Computed values

At the PBEsol level, Ga$_2$PdPtZr$_2$ (P$\bar{6}$m2) shows a bulk modulus K of 155 GPa.

According to PBEsol, Fe$_2$Pt$_7$ (Fmmm) has a bulk modulus K of 259 GPa.

At the PET-OMat-S (machine-learned potential) level, Al$_3$Co$_3$Ni$_2$Ti$_2$ (P4mm) shows a bulk modulus K of 159 GPa.

According to MACE-MPA-0 (machine-learned potential), CuPdSrZn (R3m) has a bulk modulus K of 42 GPa.

At the PET-OMAD-S (machine-learned potential) level, Cd$_3$Se$_2$Te$_2$Zn (Cm) (P1 ordering, 50% unlike pairs) shows a bulk modulus K of 47 GPa.

At the PBEsol level, UPt4Cd (F-43m) (remark: not the ground state) shows a bulk modulus K of 199 GPa.

At the r2SCAN level, FeB-type BTi shows a bulk modulus K of 216 GPa.

According to HSE06, B$_3$Ir$_2$ (P6$_3$/mmc) (at the lattice parameters of Co$_2$B$_3$) has a bulk modulus K of 816 GPa.